When 18H-SiC is calculated with r2SCAN, the m_n* parallel to the (001) plane is 0.35 mₑ. In experiments on SiC (6H, P63mc), the electron mass is 0.42 m_e (in the basal plane, 300 K, average perpendicular to c).

We ran r2SCAN+U+rVV10 on Cs2WCl4F2 in C2/m and found that its electron m* (∥ a) is 14 mₑ and its conduction-band effective mass along b is 37 mₑ.

We ran r2SCAN on BaCuCmS3 in Cmcm and found that its electron m* (∥ a) is 0.41 mₑ, its conduction-band effective mass along b is 0.82 mₑ and its electron effective mass along the c axis is 0.98 mₑ.

We ran r2SCAN+rVV10 on Cs3Rb2TlCl6 in C2/m and found that its conduction-band effective mass along b is 0.47 mₑ and its electron effective mass along the c axis is 0.58 mₑ.

We ran r2SCAN+rVV10 on HgC4N3H5Cl2 in P21/m and found that its electron effective mass perpendicular to the bc plane is 0.81 mₑ, its electron effective mass along the c axis is 1.2 mₑ and its conduction-band effective mass along b is 1.6 mₑ.

We ran r2SCAN on monoclinic Pr2Ti2O7 and found that its electron m* (∥ a) is 1.2 mₑ and its conduction-band effective mass along b is 2.2 mₑ.

When LiCaP3O9 in P-1 is calculated with r2SCAN, the effective mass m_n* for electrons 5° away from the a axis is 0.51 mₑ, the electron effective mass along a direction 26° from [011] is 0.54 mₑ and the effective electron mass at 21° to the b* axis is 0.63 mₑ.

We ran r2SCAN on Rb3TbDy2O6 in C2/m and found that its electron m* (∥ a) is 0.56 mₑ, its conduction-band effective mass along b is 0.56 mₑ and its out-of-plane (⊥ ab) electron effective mass m* is 0.63 mₑ.